Computed values

DFT-PBEsol gives LN-type O$_{3}$SnZn an average electron effective mass of 0.19 m_0.

DFT-PBEsol predicts that $\mathrm{Cu_{Rh}}$ in Pd$_{7}$Rh in Fm$\bar{3}$m (site fraction 1/4) has an average DOS within approximately ±0.4 eV of the Fermi level of 1.653 states/eV per atom and a spin polarization ratio near the Fermi energy of -3.57 %.